{"formula": "the reaction Ru(EtCp)* → Ru* + (EtCp)* on Ru(0001)", "xc": "RPBE//rev-vdW-DF2", "remark": "this method puts whole depositions too far uphill", "reaction energy with each species adsorbed separately [eV]": 0.78}
{"formula": "ZnEt2 adsorbed on β-Si3N4(0001) with 6.0 OH and 6.0 NH per nm²", "case": "coverage 0.67 per nm², intact", "xc": "r2SCAN+rVV10", "remark": "not checked against measurements; the surface is metastable, as it has a lower form", "adsorption energy, negative when adsorption is favourable [eV]": -0.63}
{"formula": "one gallium atom incorporated on the tantalum sublattice of TaSi₂ at 0.8 Å below the silicon-terminated (101̄2) face", "case": "off-site relaxation of Ga", "xc": "BEEF-vdW on rescaled rev-vdW-DF2 geometries", "remark": "the same calculation in rev-vdW-DF2 missed its lab check on pure metals", "ΔE_sub (Ga from GaH₃(g) − 3/2 H₂(g), Ta to Ta(s)) [eV]": 0.34, "energy of the impurity at this site relative to the same kind of site 4.2 Å deep (negative means more stable here) [eV]": -2.33}
{"formula": "cubic Y₂O₃", "case": "nearest-neighbor Hᵢ–F_O pair, most stable geometry for each charge state", "xc": "DFT-r2SCAN", "remark": "not checked against measurements", "defect relaxation volume for q = 0 [Å^3]": 3.8, "biaxial strain coefficient of the defect formation energy ((001) plane, tensile positive), lowest value over all orientations, charge state 0 [meV/%]": -41, "maximum dE_f/dε over defect orientations for biaxial tensile strain in the (001) plane, charge state 0 [meV/%]": -27, "strain derivative of the defect formation energy for uniaxial stress along [110] (tensile strain positive), charge state 0, minimum over defect orientations [meV/%]": -25, "rate of change of the formation energy with uniaxial-stress tensile strain along [110], q = 0, highest value over orientations [meV/%]": -5}
{"formula": "an isolated pair of neutral Li and Cd atoms", "case": "lowest electronic state found, head-on collision, by centre-of-mass energy", "xc": "scalar-relativistic MP2", "remark": "not checked against measurements", "internuclear separation at closest approach for E = 1 eV [angstrom]": 2.058, "internuclear separation at closest approach for E = 3 eV [angstrom]": 1.714, "internuclear separation at closest approach for E = 10 eV [angstrom]": 1.319, "internuclear separation at closest approach for E = 30 eV [angstrom]": 1.017, "internuclear separation at closest approach for E = 100 eV [angstrom]": 0.741, "internuclear separation at closest approach for E = 300 eV [angstrom]": 0.513}
{"formula": "TiSi2", "sg": "Fddd", "case": "C54 structure, axes b < a < c, in tension along [110], other stresses relaxed", "xc": "RPBE", "remark": "the same calculation in r2SCAN missed its lab check", "ideal tensile strength σ_ideal at the first Cauchy stress maximum [GPa]": 21.4}
{"formula": "electron-induced heterolytic cleavage COS → CS⁺ + O⁻ in the gas phase", "xc": "CCSD(T)//ωB97X-D3(BJ)", "remark": "not checked against measurements", "E_th (thermochemical, 0 K) [eV]": 16.75}
{"formula": "initially bare ZrO₂(1̄11) (monoclinic phase), 10.5 O/nm² exchanged, 2 F in for every O out", "case": "1.33 nm² surface cell", "xc": "HSE06//r2SCAN+rVV10", "remark": "a rebuilt layer, which a real surface needn't reach", "HOMO level of the slab relative to vacuum [eV]": -9.71, "lowest unoccupied state of the slab, referenced to the vacuum level [eV]": -4.50}
{"formula": "a-InGaZnO (In:Ga:Zn = 2:1:1)", "case": "In atom (bonded to 6 O; 3.87 Å from the defect) (the lower in coupling of 2 such) at an O vacancy holding two H (charge 0; as two H on metals; the missing O was bonded to 2 In and 2 Zn; nearest metals Zn at 2.0 Å, In at 2.1 Å, In at 2.2 Å, Zn at 2.5 Å and Zn at 3.4 Å)", "xc": "LAK on r2SCAN geometries", "remark": "such values missed their lab check, which had only other elements; a learned potential made the glass", "indium-115 quadrupolar coupling C_Q [MHz]": -83}
{"formula": "a-InGaZnO (In:Ga:Zn = 5:1:3)", "case": "O atom (bonded to 2 In and 2 Zn at 1.98 to 2.25 Å), quenched structure 2, no defects", "xc": "LAK on r2SCAN geometries", "remark": "such values missed their lab check; a learned potential made the glass; the sign means little, as η is near 1", "electric quadrupole coupling constant C_Q of the O-17 nucleus [MHz]": 2.31}
{"formula": "amorphous Ga2O3", "case": "reaction Ga-O + H2O → Ga-OH + H-O of one molecule with one Ga-O bond, at one 1.82 Å bond picked as typical, with the attacked Ga bonded to 4 O, and the leaving O to 3 Ga at angles of 119° and 133° to the bond", "xc": "r2SCAN+rVV10", "remark": "not checked against measurements; a learned potential made the glass; other bonds change too; the search is unsure in glasses with a metal", "relative energy ΔE of the reactant complex (free gas + empty glass = 0) [eV]": -0.87}
{"formula": "(110) 180° domain wall in orthorhombic Pca21 Hf₀.₇₅Zr₀.₂₅O₂", "case": "a twin that exchanges a and b, by the operation (b,a,-c), cations ordered with one Zr in each 12-atom cell", "xc": "DFT-r2SCAN", "remark": "not checked against measurements", "domain-wall energy [mJ/m²]": 518.1, "rigid-wall hopping barrier for one step, O staying in its cation tetrahedron [mJ/m²]": 105.1, "change of P across the DW, with O remaining inside its cation tetrahedron [μC/cm²]": 104.1}